Computed values

crystal  system  method  remark  result
non-crystalline SiO₂ carrying 4.1 OH per nm² of surface  C atom (bonded to 2 H, N and C; C-N 1.46 Å, C-C 1.52 Å; one of 3 alike) of intact adsorbed Hf(NEtMe)4, coverage 0.69 per nm²  r²SCAN+rVV10  one small patch, and a learned potential made the glass; the surface is metastable, as it has a lower form; at best metastable, as a reacted form is lower  shortest C-H bond distance 1.09 angstrom; maximum bond distance r_max(C–H) 1.10 angstrom; perpendicular height above the outermost heavy atom of the adsorbate-free substrate 0.5 angstrom
non-crystalline Al₂O₃ carrying 7.2 OH per nm² of surface  C atom (bonded to 3 H and B; C-B 1.62 Å; one of 2 alike) of intact adsorbed BMe3, coverage 0.90 per nm²  r²SCAN+rVV10  one small patch, and a learned potential made the glass; the surface is metastable, as it has a lower form  shortest C-H bond distance 1.09 angstrom; maximum bond distance r_max(C–H) 1.10 angstrom; perpendicular height above the outermost heavy atom of the adsorbate-free substrate 0.5 angstrom
Ru(0001), with a quarter layer of O in hcp hollows (2×2)  C atom (in CH3; bonded to 3 H, and to 3 Ru of the surface) of reacted AlHMe2 (split into CH4Al (on O and Ru) and CH3 (on Ru)), coverage 0.99 per nm²  r²SCAN+rVV10  other products may be lower  shortest C-H bond distance 1.09 angstrom; maximum bond distance r_max(C–H) 1.14 angstrom; min. C-Ru bond length (to surface) 2.26 angstrom; longest C–Ru bond length to the surface 2.41 angstrom; perpendicular height above the outermost heavy atom of the adsorbate-free substrate 0.6 angstrom
clean surface of InGaZnO₄ in the amorphous phase  C atom (bonded to 3 H and C; 0.9 Å above the adsorbate-free surface's top heavy atom) of intact adsorbed Si(OEt)4, coverage 0.86 per nm²  r²SCAN+rVV10  one small patch, and a learned potential made the glass; at best metastable, as a reacted form is lower  shortest C-H bond distance 1.09 angstrom; maximum bond distance r_max(C–H) 1.10 angstrom; carbon–carbon bond length 1.51 angstrom
gaseous triethylamine (NEt3)  C atom (bonded to 2 H, N and C; one of 3 alike), isolated molecule  r²SCAN+rVV10  -  shortest C-H bond distance 1.09 angstrom; maximum bond distance r_max(C–H) 1.11 angstrom; interatomic distance between bonded C and N atoms 1.46 angstrom; carbon–carbon bond length 1.52 angstrom
uncovered (111) face of aluminum  C atom (in C2H6N; bonded to 3 H and N; one of 2 alike) of the adsorbed product of the step SiMe3(NMe2) → SiMe3* + NMe2*, coverage 0.91 per nm²  r²SCAN+rVV10  the product may have lower forms  shortest C-H bond distance 1.09 angstrom; maximum bond distance r_max(C–H) 1.10 angstrom; interatomic distance between bonded C and N atoms 1.45 angstrom; perpendicular height above the outermost heavy atom of the adsorbate-free substrate 3.1 angstrom
β-Si₃N₄(0001) (6.0 NH₂/nm², 6.0 NH/nm²)  C atom (in C2H9N2Si; bonded to 3 H and N; one of 2 alike) of the adsorbed product of the step N-SiH(NMe2)2* + NH3 → N-SiH(NH2)(NMe2)* + HNMe2 (earlier: SiH(NMe2)3 binds at N-H and loses NMe2 as HNMe2), coverage 0.67 per nm²  r²SCAN+rVV10  the product may have lower forms  shortest C-H bond distance 1.09 angstrom; maximum bond distance r_max(C–H) 1.10 angstrom; interatomic distance between bonded C and N atoms 1.45 angstrom; perpendicular height above the outermost heavy atom of the adsorbate-free substrate 2.9 angstrom
bare RuAl (110) substrate  C atom (bonded to 3 H and C; one of 3 alike) of intact adsorbed tBuNH2, coverage 1.00 per nm²  r²SCAN+rVV10  -  shortest C-H bond distance 1.09 angstrom; maximum bond distance r_max(C–H) 1.11 angstrom; carbon–carbon bond length 1.52 angstrom; perpendicular height above the outermost heavy atom of the adsorbate-free substrate 3.1 angstrom